crystal	system	functional	remark	result
gaseous CH3CH2CH(CH3)NH	-	ωB97M-V//ωB97X-D3(BJ)	not checked against measurements	adiabatic electron affinity (AEA) 0.75 eV
gaseous NiF	name: nickel monofluoride	ωB97M-V//ωB97X-D3(BJ)	not checked against measurements; a ground state's spin is unsure; an electronic state is unsure	adiabatic electron affinity (AEA) 1.43 eV
gaseous SbH2(iPr)	name: dihydrido(isopropyl)antimony	CCSD(T)//ωB97X-D3(BJ)	not checked against measurements; the ion is at best metastable	adiabatic electron affinity (AEA) -0.62 eV; negative-ion vertical detachment energy 0.44 eV
gaseous MoCl(NEtMe)	name: chloro(ethylmethylamido)molybdenum	ωB97M-V//ωB97X-D3(BJ)	not checked against measurements; a ground state's spin is unsure	adiabatic electron affinity (AEA) 1.07 eV
gaseous C6F5	name: pentafluorophenyl radical	ωB97M-V//ωB97X-D3(BJ)	-	adiabatic electron affinity (AEA) 3.22 eV
gaseous SnMe3(NHMe)	name: trimethyl(methylamido)tin	r2SCAN-D4//ωB97X-D3(BJ)	not checked against measurements; the ion is at best metastable	adiabatic electron affinity (AEA) -0.34 eV; negative-ion vertical detachment energy 0.83 eV
gaseous nBu	name: butyl radical	PBE0-D3(BJ)//ωB97X-D3(BJ)	this method's mean absolute error is over its lab check's limit; the ion is at best metastable	adiabatic electron affinity (AEA) -0.16 eV
gaseous MnO2Cl	name: chlorodioxomanganese	CCSD(T)//ωB97X-D3(BJ)	not checked against measurements; a large triples correction; a ground state's spin is unsure; spin-contaminated	adiabatic electron affinity (AEA) 3.17 eV